According to rev-vdW-DF2, the reaction SiF2CH3* → SiFCH3* + F* on Ru/Si-terminated CsCl-type RuSi(110) has a Si-F separation at the saddle point for the dissociating bond of 2.91 Å, a TS imaginary mode frequency with a frozen slab (absolute value) of 28 cm⁻¹, a total net Bader charge of the adsorbed species in the TS geometry of -0.41 e and a ZPE correction to E$_{a}$,fwd of -0.03 eV.
According to rev-vdW-DF2, F atom transfer from adsorbed SiF$_{2}$N(CH$_{3}$)$_{2}$ to the Si-terminated NbSi$_{2}$(10-12) surface, leaving SiFN(CH$_{3}$)$_{2}$* has a Si-F separation at the saddle point for the dissociating bond of 2.10 Å, a TS imaginary mode frequency with a frozen slab (absolute value) of 189 cm⁻¹, a total net Bader charge of the adsorbed species in the TS geometry of -0.91 e and a ZPE correction to E$_{a}$,fwd of -0.04 eV.
At the rev-vdW-DF2 level, SiF$_{3}$* → SiF$_{2}$* + F* on Rh(211) shows a Si-F separation at the saddle point for the dissociating bond of 2.34 Å, a TS imaginary mode frequency with a frozen slab (absolute value) of 217 cm⁻¹, a total net Bader charge of the adsorbed species in the TS geometry of -0.19 e and a ZPE correction to E$_{a}$,fwd of -0.05 eV.
At the rev-vdW-DF2 level, the elementary step *SiHF$_{2}$ → *SiHF + *F on the Si/Ti-terminated (131) facet of TiSi$_{2}$ (C54 structure, a < b < c) shows a Si-F separation at the saddle point for the dissociating bond of 2.20 Å, a TS imaginary mode frequency with a frozen slab (absolute value) of 176 cm⁻¹, a total net Bader charge of the adsorbed species in the TS geometry of -0.74 e and a ZPE correction to E$_{a}$,fwd of -0.03 eV.
According to rev-vdW-DF2, SiF$_{4}$* → SiF$_{3}$* + F* on Ir(211) has a Si-F separation at the saddle point for the dissociating bond of 1.73 Å, a TS imaginary mode frequency with a frozen slab (absolute value) of 95 cm⁻¹, a total net Bader charge of the adsorbed species in the TS geometry of -0.25 e and a ZPE correction to E$_{a}$,fwd of -0.04 eV.
At the rev-vdW-DF2 level, the reaction SiFCH3* → SiCH3* + F* on Ni/Si-terminated NiSi(111) shows a Si-F separation at the saddle point for the dissociating bond of 2.01 Å, a TS imaginary mode frequency with a frozen slab (absolute value) of 117 cm⁻¹, a total net Bader charge of the adsorbed species in the TS geometry of -0.52 e and a ZPE correction to E$_{a}$,fwd of -0.02 eV.
According to rev-vdW-DF2, F atom transfer from adsorbed SiF$_{3}$N(CH$_{3}$)$_{2}$ to the Si-terminated Mo$_{3}$Si(110) surface, leaving SiF$_{2}$N(CH$_{3}$)$_{2}$* (remark: the barrier may be too low, as DFT didn't follow the whole path; DFT didn't follow the whole path) has a Si-F separation at the saddle point for the dissociating bond of 2.19 Å, a TS imaginary mode frequency with a frozen slab (absolute value) of 80 cm⁻¹, a total net Bader charge of the adsorbed species in the TS geometry of -0.80 e and a ZPE correction to E$_{a}$,fwd of -0.01 eV.
According to rev-vdW-DF2, the reaction SiF4* → SiF3* + F* on Si-terminated IrSi(011) (axes b < a < c) has a Si-F separation at the saddle point for the dissociating bond of 1.70 Å, a TS imaginary mode frequency with a frozen slab (absolute value) of 121 cm⁻¹, a total net Bader charge of the adsorbed species in the TS geometry of -0.34 e and a ZPE correction to E$_{a}$,fwd of -0.03 eV.
At the rev-vdW-DF2 level, SiHF$_{3}$* dissociation to SiHF$_{2}$* + F* over the hexagonal MoSi$_{2}$(10-11) surface with Si termination shows a Si-F separation at the saddle point for the dissociating bond of 1.81 Å, a TS imaginary mode frequency with a frozen slab (absolute value) of 149 cm⁻¹, a total net Bader charge of the adsorbed species in the TS geometry of -0.38 e and a ZPE correction to E$_{a}$,fwd of -0.04 eV.
According to rev-vdW-DF2, scission of SiH$_{2}$F$_{2}$* into SiH$_{2}$F* and F* on Si-terminated MnP-type RhSi(011) (cell axes ordered b < a < c) (remark: further bonds break past the saddle) has a Si-F separation at the saddle point for the dissociating bond of 2.20 Å, a TS imaginary mode frequency with a frozen slab (absolute value) of 386 cm⁻¹, a total net Bader charge of the adsorbed species in the TS geometry of -0.39 e and a ZPE correction to E$_{a}$,fwd of -0.03 eV.
According to rev-vdW-DF2, the SiClF$_{3}$* → SiClF$_{2}$* + F* step on the Si-terminated PtSi(011) slab (axes b < a < c) has a Si-F separation at the saddle point for the dissociating bond of 1.78 Å, a TS imaginary mode frequency with a frozen slab (absolute value) of 157 cm⁻¹, a total net Bader charge of the adsorbed species in the TS geometry of -0.47 e and a ZPE correction to E$_{a}$,fwd of -0.05 eV.
According to rev-vdW-DF2, SiF$_{2}$(CH$_{3}$)$_{2}$* → SiF(CH$_{3}$)$_{2}$* + F* on Mo(110) has a Si-F separation at the saddle point for the dissociating bond of 1.76 Å, a TS imaginary mode frequency with a frozen slab (absolute value) of 84 cm⁻¹, a total net Bader charge of the adsorbed species in the TS geometry of -0.58 e and a ZPE correction to E$_{a}$,fwd of -0.06 eV.
At the rev-vdW-DF2 level, the elementary step SiF$_{2}$* → SiF* + F* at the Co/Si-terminated (100) surface of CoSi shows a Si-F separation at the saddle point for the dissociating bond of 2.15 Å, a TS imaginary mode frequency with a frozen slab (absolute value) of 120 cm⁻¹, a total net Bader charge of the adsorbed species in the TS geometry of -0.41 e and a ZPE correction to E$_{a}$,fwd of -0.03 eV.
According to rev-vdW-DF2, the reaction SiF2* → SiF* + F* on W(110) has a Si-F separation at the saddle point for the dissociating bond of 2.18 Å, a TS imaginary mode frequency with a frozen slab (absolute value) of 196 cm⁻¹, a total net Bader charge of the adsorbed species in the TS geometry of -0.69 e and a ZPE correction to E$_{a}$,fwd of -0.02 eV.